- monoclinic CoGe, (100)-oriented surface, 5.8-Å-thick slab: GGA-PBE (remark: doubtful: the average over energy may be far from the value at the Fermi level itself, and can even change the other way) mean density of states in a window of roughly ±0.2 eV centred on EF 0.870 states/eV per atom
- NbSSe (space group R3m, rhombohedral), nanosheet, 2-layer: vdW-DF-cx mean density of states in a window of roughly ±0.2 eV centred on EF 0.900 states/eV per atom
- WMo, thin film exposing the (001) face, film thickness ~13 Å, {110}-oriented with respect to the parent cubic axes, Nb in place of the outermost Mo: GGA-PBEsol (remark: doubtful: the average over energy may be far from the value at the Fermi level itself, and can even change the other way) mean density of states in a window of roughly ±0.2 eV centred on EF 0.728 states/eV per atom
- AuLiGa (space group F4̄3m, cubic), (110)-oriented surface, 10.6-Å-thick slab: GGA-PBEsol mean density of states in a window of roughly ±0.2 eV centred on EF 0.442 states/eV per atom
- ZrGe (space group P6₃/mmc, hexagonal), (101̄0)-oriented surface, 6.6-Å-thick slab: GGA-PBEsol (remark: doubtful) mean density of states in a window of roughly ±0.2 eV centred on EF 0.378 states/eV per atom
- B20 NiSi, (001)-oriented surface, 4.5-Å-thick slab: r2SCAN+rVV10 mean density of states in a window of roughly ±0.2 eV centred on EF 0.396 states/eV per atom
- SnCuO₂ (space group P4mm, tetragonal), nanosheet, 3-layer: DFT-LDA (remark: doubtful) mean density of states in a window of roughly ±0.2 eV centred on EF 0.471 states/eV per atom
- bcc Fe (space group Im3̄m, cubic), (001)-oriented surface, 4.3-Å-thick slab: DFT-LDA mean density of states in a window of roughly ±0.2 eV centred on EF 1.172 states/eV per atom, spin polarization P close to the Fermi level -72.17 %, maximum atom-resolved spin moment 3.082 μ_B
- Cu2NiSn (space group Pmmn), (100) surface, 6.4 Å film: PW91 mean density of states in a window of roughly ±0.2 eV centred on EF 0.544 states/eV per atom
- Mo₃Sn (space group P6₃/mmc, hexagonal), (0001)-oriented surface, 7.0-Å-thick slab: PW91 mean density of states in a window of roughly ±0.2 eV centred on EF 0.644 states/eV per atom
- FeCoNi₂ (space group Pmm2, orthorhombic): r2SCAN meta-GGA mean density of states in a window of roughly ±0.2 eV centred on EF 0.896 states/eV per atom, Fermi-surface average of vF 2.968 10⁵ m/s, spin polarization P close to the Fermi level -68.33 %, maximum atom-resolved spin moment 2.951 μ_B
- RuAl, thin film exposing the (110) face, t ≈ 11 Å, outermost Al atoms replaced with Ge: GGA-PBE mean density of states in a window of roughly ±0.2 eV centred on EF 0.822 states/eV per atom
- Ag₃Cd (space group Pnnm, orthorhombic): GGA-PBEsol mean density of states in a window of roughly ±0.2 eV centred on EF 0.269 states/eV per atom
- BeNi3Al2 (space group Cmmm), (010) surface, 6.0 Å film: GGA-PBE mean density of states in a window of roughly ±0.2 eV centred on EF 0.480 states/eV per atom
- Mg (space group R3̄m, rhombohedral): GGA-PBEsol mean density of states in a window of roughly ±0.2 eV centred on EF 0.394 states/eV per atom
- TaWN2 (space group P3m1), (11-20) surface, 9.1 Å film: GGA-PBEsol (remark: doubtful: the cells may differ in a second way, such as a distortion that only some of them made, so their differences needn't come from the stated change) mean density of states in a window of roughly ±0.2 eV centred on EF 0.418 states/eV per atom
- Co, (0001) film, about 14 Å thick, with Pd for the outermost Co: GGA-PBE mean density of states in a window of roughly ±0.2 eV centred on EF 1.051 states/eV per atom, spin polarization P close to the Fermi level -66.55 %, maximum atom-resolved spin moment 1.811 μ_B
- HfNbO4 (space group Pmmn), (100) surface, 5.4 Å film: GGA-PBE mean density of states in a window of roughly ±0.2 eV centred on EF 0.311 states/eV per atom
- WIrO4 (space group Cmmm): GGA-PBEsol mean density of states in a window of roughly ±0.2 eV centred on EF 0.271 states/eV per atom, polycrystalline shear modulus in the Voigt-Reuss-Hill approximation 92.48 GPa, Young's modulus (Voigt–Reuss–Hill average) 251.0 GPa, Voigt-Reuss-Hill Poisson ratio ν_VRH 0.357, speed of sound (longitudinal, polycrystalline) 6.130 km/s, polycrystalline shear wave velocity 2.889 km/s
- Fe2CoAl (space group P4/mmm): GGA-PBE mean density of states in a window of roughly ±0.2 eV centred on EF 0.934 states/eV per atom, Fermi-surface average of vF 2.470 10⁵ m/s, spin polarization P close to the Fermi level -60.19 %, maximum atom-resolved spin moment 2.036 μ_B
- VSn₂S₆ (space group C2/m, monoclinic): DFT-LDA mean density of states in a window of roughly ±0.2 eV centred on EF 0.458 states/eV per atom, spin polarization P close to the Fermi level 59.09 %, maximum atom-resolved spin moment 0.813 μ_B
- WNi (space group P4/mmm, tetragonal), (110)-oriented surface, 11.3-Å-thick slab: GGA-PBEsol mean density of states in a window of roughly ±0.2 eV centred on EF 0.918 states/eV per atom
- Pt₄GeSi (space group C2/m, monoclinic): GGA-PBEsol mean density of states in a window of roughly ±0.2 eV centred on EF 0.254 states/eV per atom
- Rb2SbCl6 (space group Fm-3m): GGA-PBEsol mean density of states in a window of roughly ±0.2 eV centred on EF 0.370 states/eV per atom